First-principles data

Q: What does r2SCAN give for MgO [P63mc]?
A: The √⟨u_c²⟩ of Mg at 298 K is 0.076 Å, the root-mean-square displacement of magnesium perpendicular to the c axis at 298 K is 0.074 Å, the √⟨u_c²⟩ of O at 298 K is 0.077 Å and the root-mean-square displacement of oxygen perpendicular to the c axis at 298 K is 0.076 Å.

Q: What does r2SCAN give for MnSc2Se4 [C2/m]?
A: The rms displacement of Se along the a axis at 298 K is 0.090 Å, the rms displacement u_rms of Se along [010] at T = 298 K is 0.087 Å and the √⟨u_c²⟩ of Se at 298 K is 0.087 Å.

Task: estimate the r2SCAN result for NiPdSi2 [P21/m].
Answer: rms displacement of Si along the a axis at 298 K 0.075 Å, rms displacement u_rms of Si along [010] at T = 298 K 0.074 Å and √⟨u_c²⟩ of Si at 298 K 0.075 Å

Task: estimate the r2SCAN result for BaFO6PU [P2_1/c].
Answer: rms displacement of P along the a axis at 298 K 0.075 Å, rms displacement u_rms of P along [010] at T = 298 K 0.080 Å, √⟨u_c²⟩ of P at 298 K 0.095 Å, rms displacement of O along the a axis at 298 K 0.120 Å, rms displacement u_rms of O along [010] at T = 298 K 0.113 Å and √⟨u_c²⟩ of O at 298 K 0.124 Å

Q: What does r2SCAN give for AgCuF6Ga [C2/c]?
A: The rms displacement of Ga along the a axis at 298 K is 0.104 Å, the rms displacement u_rms of Ga along [010] at T = 298 K is 0.099 Å, the √⟨u_c²⟩ of Ga at 298 K is 0.133 Å, the rms displacement of F along the a axis at 298 K is 0.138 Å, the rms displacement u_rms of F along [010] at T = 298 K is 0.136 Å and the √⟨u_c²⟩ of F at 298 K is 0.159 Å.

Task: estimate the r2SCAN+rVV10 result for C4H14F2N2O10P2U2 [P-1].
Answer: rms displacement of P along the a axis at 298 K 0.147 Å, rms displacement u_rms of P along [010] at T = 298 K 0.092 Å, √⟨u_c²⟩ of P at 298 K 0.118 Å, rms displacement of O along the a axis at 298 K 0.163 Å, rms displacement u_rms of O along [010] at T = 298 K 0.138 Å and √⟨u_c²⟩ of O at 298 K 0.167 Å

Q: What does r2SCAN+rVV10 give for CuK5O2Po [P4/mmm]?
A: The √⟨u_c²⟩ of K at 298 K is 0.157 Å, the root-mean-square displacement of potassium perpendicular to the c axis at 298 K is 0.150 Å, the √⟨u_c²⟩ of Cu at 298 K is 0.112 Å, the root-mean-square displacement of copper perpendicular to the c axis at 298 K is 0.118 Å, the √⟨u_c²⟩ of Po at 298 K is 0.138 Å and the root-mean-square displacement of polonium perpendicular to the c axis at 298 K is 0.132 Å.

Task: estimate the r2SCAN+U result for orthorhombic AlFeO3.
Answer: rms displacement of O along the a axis at 298 K 0.068 Å, rms displacement u_rms of O along [010] at T = 298 K 0.069 Å and √⟨u_c²⟩ of O at 298 K 0.071 Å

Task: estimate the r2SCAN+rVV10 result for CaI2·2H2O [C2/m].
Answer: rms displacement of Ca along the a axis at 298 K 0.174 Å, rms displacement u_rms of Ca along [010] at T = 298 K 0.184 Å, √⟨u_c²⟩ of Ca at 298 K 0.158 Å, rms displacement of O along the a axis at 298 K 0.262 Å, rms displacement u_rms of O along [010] at T = 298 K 0.185 Å and √⟨u_c²⟩ of O at 298 K 0.264 Å

Q: What does r2SCAN give for In2O5P [P-1]?
A: The rms displacement of In along the a axis at 298 K is 0.074 Å, the rms displacement u_rms of In along [010] at T = 298 K is 0.071 Å, the √⟨u_c²⟩ of In at 298 K is 0.084 Å, the rms displacement of P along the a axis at 298 K is 0.072 Å, the rms displacement u_rms of P along [010] at T = 298 K is 0.062 Å and the √⟨u_c²⟩ of P at 298 K is 0.067 Å.

Q: What does r2SCAN give for LiInS2 [Pna21]?
A: The rms displacement of Li along the a axis at 298 K is 0.145 Å, the rms displacement u_rms of Li along [010] at T = 298 K is 0.143 Å, the √⟨u_c²⟩ of Li at 298 K is 0.148 Å, the rms displacement of In along the a axis at 298 K is 0.111 Å, the rms displacement u_rms of In along [010] at T = 298 K is 0.115 Å and the √⟨u_c²⟩ of In at 298 K is 0.114 Å.

Q: What does r2SCAN+rVV10 give for Cu2GaAlTe4 [I-4]?
A: The √⟨u_c²⟩ of Te at 298 K is 0.100 Å and the root-mean-square displacement of tellurium perpendicular to the c axis at 298 K is 0.100 Å.

Task: estimate the r2SCAN result for BaGdF5 [C2/c].
Answer: rms displacement of F along the a axis at 298 K 0.110 Å, rms displacement u_rms of F along [010] at T = 298 K 0.114 Å and √⟨u_c²⟩ of F at 298 K 0.121 Å

Task: estimate the r2SCAN+rVV10 result for BaS4Tm2 [Pnma].
Answer: rms displacement of Ba along the a axis at 298 K 0.089 Å, rms displacement u_rms of Ba along [010] at T = 298 K 0.084 Å, √⟨u_c²⟩ of Ba at 298 K 0.094 Å, rms displacement of Tm along the a axis at 298 K 0.086 Å, rms displacement u_rms of Tm along [010] at T = 298 K 0.077 Å and √⟨u_c²⟩ of Tm at 298 K 0.082 Å

Task: estimate the r2SCAN+rVV10 result for BaS4SrV [P2_1/m].
Answer: rms displacement of V along the a axis at 298 K 0.104 Å, rms displacement u_rms of V along [010] at T = 298 K 0.110 Å, √⟨u_c²⟩ of V at 298 K 0.098 Å, rms displacement of S along the a axis at 298 K 0.127 Å, rms displacement u_rms of S along [010] at T = 298 K 0.144 Å and √⟨u_c²⟩ of S at 298 K 0.118 Å

Task: estimate the r2SCAN result for O12P4RbSm [C2/c].
Answer: rms displacement of P along the a axis at 298 K 0.074 Å, rms displacement u_rms of P along [010] at T = 298 K 0.088 Å, √⟨u_c²⟩ of P at 298 K 0.081 Å, rms displacement of O along the a axis at 298 K 0.104 Å, rms displacement u_rms of O along [010] at T = 298 K 0.112 Å and √⟨u_c²⟩ of O at 298 K 0.109 Å

Q: What does r2SCAN give for Nb3S4 [P6_3/m]?
A: The √⟨u_c²⟩ of Nb at 298 K is 0.087 Å, the root-mean-square displacement of niobium perpendicular to the c axis at 298 K is 0.066 Å, the √⟨u_c²⟩ of S at 298 K is 0.074 Å and the root-mean-square displacement of sulfur perpendicular to the c axis at 298 K is 0.075 Å.

Q: What does r2SCAN give for zinc gallate (ZnGa2O4) [Imma]?
A: The rms displacement of O along the a axis at 298 K is 0.070 Å, the rms displacement u_rms of O along [010] at T = 298 K is 0.068 Å and the √⟨u_c²⟩ of O at 298 K is 0.068 Å.

Task: estimate the r2SCAN result for monoclinic zinc diphosphide.
Answer: rms displacement of Zn along the a axis at 298 K 0.090 Å, rms displacement u_rms of Zn along [010] at T = 298 K 0.093 Å, √⟨u_c²⟩ of Zn at 298 K 0.091 Å, rms displacement of P along the a axis at 298 K 0.080 Å, rms displacement u_rms of P along [010] at T = 298 K 0.081 Å and √⟨u_c²⟩ of P at 298 K 0.080 Å

Task: estimate the r2SCAN+rVV10 result for P2S7 [P2_1/c].
Answer: rms displacement of P along the a axis at 298 K 0.136 Å, rms displacement u_rms of P along [010] at T = 298 K 0.152 Å, √⟨u_c²⟩ of P at 298 K 0.161 Å, rms displacement of S along the a axis at 298 K 0.158 Å, rms displacement u_rms of S along [010] at T = 298 K 0.174 Å and √⟨u_c²⟩ of S at 298 K 0.188 Å

Task: estimate the r2SCAN result for Cr3GaHfSe8 [R3m].
Answer: √⟨u_c²⟩ of Ga at 298 K 0.088 Å, root-mean-square displacement of gallium perpendicular to the c axis at 298 K 0.090 Å, √⟨u_c²⟩ of Cr at 298 K 0.088 Å, root-mean-square displacement of chromium perpendicular to the c axis at 298 K 0.085 Å, √⟨u_c²⟩ of Hf at 298 K 0.082 Å and root-mean-square displacement of hafnium perpendicular to the c axis at 298 K 0.099 Å

Task: estimate the r2SCAN result for GdRe4Si2 [Pnnm].
Answer: rms displacement of Gd along the a axis at 298 K 0.064 Å, rms displacement u_rms of Gd along [010] at T = 298 K 0.059 Å, √⟨u_c²⟩ of Gd at 298 K 0.075 Å, rms displacement of Re along the a axis at 298 K 0.056 Å, rms displacement u_rms of Re along [010] at T = 298 K 0.051 Å and √⟨u_c²⟩ of Re at 298 K 0.047 Å

Task: estimate the r2SCAN+rVV10 result for AsGaSr [Pnma].
Answer: rms displacement of Sr along the a axis at 298 K 0.101 Å, rms displacement u_rms of Sr along [010] at T = 298 K 0.098 Å, √⟨u_c²⟩ of Sr at 298 K 0.105 Å, rms displacement of Ga along the a axis at 298 K 0.106 Å, rms displacement u_rms of Ga along [010] at T = 298 K 0.104 Å and √⟨u_c²⟩ of Ga at 298 K 0.095 Å

Task: estimate the r2SCAN result for AlBiO6Sr3 [P2_1/c].
Answer: rms displacement of Sr along the a axis at 298 K 0.079 Å, rms displacement u_rms of Sr along [010] at T = 298 K 0.075 Å, √⟨u_c²⟩ of Sr at 298 K 0.079 Å, rms displacement of Bi along the a axis at 298 K 0.080 Å, rms displacement u_rms of Bi along [010] at T = 298 K 0.082 Å and √⟨u_c²⟩ of Bi at 298 K 0.081 Å